Calculated properties

Within r²SCAN+U, trigonal CsVMoCl6 [P3m1] is found to have a largest atomic moment of 2.43 μB and a magnetisation of 0.00 T.

orthorhombic NaLi2AsO4 [Pmn21] was studied in HSE06, where its calculated band gap equals 6.15 eV.

Within r²SCAN+rVV10, monoclinic P8Cl [C2/m] is found to have a calculated band gap of 0.98 eV.

orthorhombic CsV2F6 [Imma] was studied in PBE+U, where its volume equals 16.9 Å³ per atom.

Within r²SCAN+D4, monoclinic NbI3Br2 [C2/m] is found to have a density of 4.74 g/cm³ and an energy above competing phases of 2 meV/atom.

MgZn2-type LuOs2 was studied in r2SCAN, where its net moment equals 0.00 μB per atom.

Within PBE, monoclinic RbAlSbCl7 [Cc] is found to have a density of 2.08 g/cm³, an energy above competing phases of 9 meV/atom and a cohesive energy of 3.15 eV/atom.

monoclinic Mn2BrCl3 [P21] was studied in a study of an altermagnet's splitting in HSE06 (with r²SCAN+U's k-mesh correction), where its mean altermagnetic splitting in HSE06 equals 0.080 eV.

triclinic NiAlF6 [P-1] was studied in r²SCAN+U, where its calculated least direct gap equals 1.24 eV.

tetragonal TiTc2O6 [P42/mnm] was studied in r2SCAN, where its energy of formation equals -2.22 eV per atom.

tetragonal CaAuAs [I41md] was studied in HSE06, where its calculated band gap equals 0.00 eV.

Within r2SCAN, BaCaMn2O6 [P31c] is found to have a net moment of 0.00 μB per atom.

Within r2SCAN, cubic Li2MgAu [F-43m] is found to have a density of 5.92 g/cm³, an energy above competing phases of 6 meV/atom, a cohesive energy of 2.51 eV/atom and a states at Fermi level of 0.35 per eV per atom.

Within GW (G0W0 from r²SCAN), trigonal CaMg2FeH8 [P-3m1] (start: r²SCAN) is found to have a calculated band gap of 3.52 eV.

Within r²SCAN+U, rock-salt MnO [Fm-3m] is found to have a density of 5.38 g/cm³. In the lab, it shows a density of 5.365 g/cm³ (rock salt, 298 K, X-ray).

hexagonal Be2NbN3 [P6122] was studied in r2SCAN, where its net moment equals 0.00 μB per atom.